First-principles data

Calculations on Cu₂InAlSeS₃ [P1] with r2SCAN yield a density of 4.49 g/cm³, an energy above competing phases of 25 meV/atom and a cohesive energy of 3.91 eV/atom.

With r2SCAN+U+rVV10, we obtain for chromium(III) iodide [P6₃/mcm] (remark: without scattering by spins) a lattice thermal conductivity along a at 300 K by the Boltzmann equation in r2SCAN+U of 0.58 W/(m K), a lattice thermal conductivity along b at 300 K by the Boltzmann equation in r2SCAN+U of 0.58 W/(m K), a lattice thermal conductivity along c at 300 K by the Boltzmann equation in r2SCAN+U of 8.83 W/(m K), a mean lattice thermal conductivity with one isotope of each element at 300 K by the Boltzmann equation in r2SCAN+U of 3.36 W/(m K) and a lattice thermal conductivity in its best direction at 300 K by the Boltzmann equation in r2SCAN+U of 8.83 W/(m K).